WCr2 (Fmmm); hybrid DFT (HSE06); density of states within about 0.4 eV of the Fermi energy: 0.437 states/eV per atom
CsAgC2 (P4/mmm); hybrid DFT (HSE06); E_form: 0.33 eV/atom
NbV2Zn3 (C2/m), on the lattice of NbV2Al3; DFT-PBEsol (remark: without LO-TO splitting); ω_max(Γ): 249 cm-1
NaMgBN2 (I-4m2), -2.25% uniaxial strain along [001]; DFT-PBEsol (remark: without LO-TO splitting); ω_max(Γ): 1690 cm-1
Ba2SrV2O8 (R-3m); revTPSS; conduction-band effective mass: 1.97 m_e
MgCo2Al3 (P4/mmm), on the lattice of MgRu2Al3; WC; net magnetization: 0.18 μ_B/atom
Ti2Rh2AsP (P-4m2); HLE16 (remark: doubtful); mean high-frequency relative permittivity: 20.31; directionally averaged long-wavelength refractive index: 4.506
Mg2CdP2 (P3m1); DFT-PBEsol; bulk modulus B: 66 GPa
Ga5Al2P3Sb4 (R3m), at 1.5 GPa; DFT-PBEsol; volume: 24.3 A^3/atom
Na2CuPS4 (I-4); DFT-PBEsol; calculated band gap: 2.07 eV
Y3IrZn2 (P4/mmm); DFT-PBEsol; density of states within about 0.2 eV of the Fermi energy: 0.686 states/eV per atom; orientationally averaged unscreened plasma frequency: 4.136 eV; basal-plane Drude plasma energy ħω_p: 4.553 eV; Drude ħω_p (c-axis component): 3.137 eV; directionally averaged resistivity–mean free path product: 14.22 10⁻¹⁶ Ω m²; bulk resistivity × MFP, basal plane: 12.10 10⁻¹⁶ Ω m²
In5AlP4As2 (P3m1), +0.8% biaxial strain in the (0001) plane; PET-MAD-S 1.6 (machine-learned potential) (remark: without LO-TO splitting); ω_max(Γ): 421 cm-1
Ta2Zr3 (Fmmm), on the lattice of Ta2Nb3; hybrid DFT (HSE06); lowest zone-center optical phonon frequency (negative if imaginary): -38.25 cm-1
LiYPdPb (F-43m); BEEF-vdW; E_form: -0.60 eV/atom
MgTiO3 (C2/m), on the lattice of MgSiO3; DFT (r2SCAN); calculated band gap: 4.19 eV [experiment: unstrained MgTiO3 (R-3): band gap = 3.7 eV (298 K)]
BaCu4As2 (Cmmm), at 10 GPa; r2SCAN+SOC; calculated band gap: 0.00 eV
ZrNbAs2 (P6_3mc); r2SCAN+D3(BJ); volume: 19.0 A^3/atom
InGaAl4P6 (P3m1); DFT (r2SCAN); D_calc: 3.104 g/cm³; average nearest-neighbour interatomic distance: 2.385 angstrom; lattice constant a: 3.909 angstrom; unit-cell edge length c: 19.34 angstrom; average distance from the P site to its first coordination shell: 2.396 angstrom
MgAg2SiS4 (I-42m), at 1 GPa; r2SCAN+D3(BJ) (remark: without LO-TO splitting); ω_max(Γ): 520 cm-1
Na3SbSe4 (I-42m); DFT (r2SCAN) (remark: doubtful: two programs disagree under PBEsol); unit-cell edge length c: 11.90 angstrom
ScLiGa2 (R-3m); DFT-PBEsol; directionally averaged resistivity–mean free path product: 17.12 10⁻¹⁶ Ω m²; bulk resistivity × MFP, basal plane: 18.95 10⁻¹⁶ Ω m²; ρ0λ along c: 14.35 10⁻¹⁶ Ω m²; isotropic Poisson ratio (VRH): 0.235; aggregate compressional wave velocity VP: 5.094 km s⁻¹; transverse acoustic velocity vT in polycrystalline form: 2.996 km s⁻¹
Y2Cu3Zn (R-3m), on the lattice of Y2Ir3Zn; r2SCAN+SOC; density of states within about 0.2 eV of the Fermi energy: 0.622 states/eV per atom
MgB2SiO6 (R-3); MACE-MPA-0 (machine-learned potential); E_form: -2.72 eV/atom
YAuSO (Cm); DFT (r2SCAN); total (electronic + ionic) dielectric constant: 10.4